Computed values

Task: estimate the r2SCAN result for NbSrS$_2$ [C2/c].
Answer: max. atomic moment 1.50 Bohr magnetons and volume magnetization μ$_{0M}$ 0.00 T

Q: What does r2SCAN give for trigonal EuBe$_{2}$As$_{2}$ [P$\bar{3}$m1]?
A: The max. atomic moment is 6.80 Bohr magnetons, the volume magnetization μ$_{0M}$ is 0.89 T, the magnitude of the spin polarisation P at the Fermi energy is 100 % and the energy of the lowest non-ferromagnetic order relative to the ferromagnetic state is 6 meV per magnetic atom.

Task: estimate the r2SCAN result for Sn$_2$IrEu [Cmcm].
Answer: max. atomic moment 6.77 Bohr magnetons, volume magnetization μ$_{0M}$ 0.00 T, magnitude of the spin polarisation P at the Fermi energy 0.0 % and energy of the lowest non-ferromagnetic order relative to the ferromagnetic state -1 meV per magnetic atom

Task: estimate the r2SCAN result for La2MnAs2S [Pmmn].
Answer: max. atomic moment 3.98 Bohr magnetons, volume magnetization μ$_{0M}$ 0.00 T, magnitude of the spin polarisation P at the Fermi energy 0.0 % and energy of the lowest non-ferromagnetic order relative to the ferromagnetic state -383 meV per magnetic atom

Task: estimate the r2SCAN result for CeMn2Ni3 [Cmmm].
Answer: max. atomic moment 3.55 Bohr magnetons, volume magnetization μ$_{0M}$ 0.93 T and magnitude of the spin polarisation P at the Fermi energy 60 %

Q: What does r2SCAN give for VPuH$_9$ [P$\bar{6}$m2]?
A: The max. atomic moment is 4.01 Bohr magnetons and the magnitude of the spin polarisation P at the Fermi energy is 100 %.

Task: estimate the r2SCAN result for strontium mononitride [C2/m].
Answer: max. atomic moment 0.25 Bohr magnetons, volume magnetization μ$_{0M}$ 0.00 T and energy of the lowest non-ferromagnetic order relative to the ferromagnetic state -63 meV per magnetic atom

Task: estimate the r2SCAN result for Fe$_3$Mn$_2$CoO$_8$ [R$\bar{3}$m].
Answer: max. atomic moment 3.84 Bohr magnetons, volume magnetization μ$_{0M}$ 0.40 T and energy of the lowest non-ferromagnetic order relative to the ferromagnetic state -264 meV per magnetic atom